{"compound": "Bi2 Te1 Th1", "space_group": "Cmcm", "method": "the learned potential PET-MAD, at its own relaxed structure and not DFT's", "V0 (MLIP-relaxed structure) [Å³/atom]": 32.84, "MLIP formation energy (MLIP-relaxed structures) [eV per atom]": -0.780, "energy relative to competing phases from a machine-learning potential at its own optimized geometries [meV per atom]": 49}
{"compound": "Ac1 La2 Np1 O8", "space_group": "C2/c", "method": "r2SCAN", "net spin moment [μB/atom]": 0.00}
{"compound": "Cu1 F5 K1 Li1", "space_group": "Amm2", "method": "HSE06", "theoretical energy gap [eV]": 2.27}
{"compound": "rhombohedral GeTe", "method": "r²SCAN+rVV10", "lowest zone-center optical phonon frequency [1/cm]": 98, "ω_max(Γ) with LO–TO splitting [1/cm]": 169}
{"compound": "Li1 Sb1 Sr1", "space_group": "Pnma", "system": "start: r²SCAN", "method": "GW (G0W0 from r²SCAN)", "theoretical energy gap [eV]": 1.59}
{"compound": "F6 In1 Li1 Tl2", "space_group": "Fm-3m", "method": "DD-RSH-CAM with spin-orbit coupling", "theoretical excess of the smallest direct bandgap over the fundamental bandgap at the DD-RSH-CAM level [eV]": 0.00}
{"compound": "Be2 Pd2 Sr1", "space_group": "I4/mmm", "method": "r2SCAN", "heat of formation [eV per atom]": -0.38}
{"compound": "Ag1 Nd1 O6 Ti2", "space_group": "R32", "method": "r2SCAN", "remark": "without LO-TO splitting", "ω_max(Γ) [1/cm]": 815}
{"compound": "LuSBr", "space_group": "R-3m", "method": "r2SCAN", "cell volume per atom [Å³/atom]": 27.7}
{"compound": "B2 PdBe", "method": "phonons alone in PBEsol, at 300 K", "electron mean free path at 300 K [nm]": 12.8}
{"compound": "B2 C3 Th3", "space_group": "P2/m", "method": "r2SCAN", "net spin moment [μB/atom]": 0.00}
{"compound": "Br2 Cs1 I1 Sn1", "space_group": "P4/mbm", "method": "r2SCAN", "mass density [g/cm³]": 4.32, "signed distance to the hull of all other phases (positive above) [meV per atom]": 2, "cohesive energy Ec [eV per atom]": 2.83}
{"compound": "inverse spinel MgIn2S4", "space_group": "Imma", "method": "r²SCAN+rVV10", "heat of formation [eV per atom]": -1.05}
{"compound": "Li2 Sb1 Te5", "space_group": "P4/mmm", "method": "PBEsol", "heat of formation [eV per atom]": -0.32}
{"compound": "KLiBe5F12", "space_group": "P21", "method": "r²SCAN+rVV10", "heat of formation [eV per atom]": -3.43}
{"compound": "ScTiMo2C4", "space_group": "P-3m1", "method": "anisotropic Eliashberg theory in r²SCAN", "r2SCAN superconducting critical temperature from the anisotropic Eliashberg equations [K]": 34.7}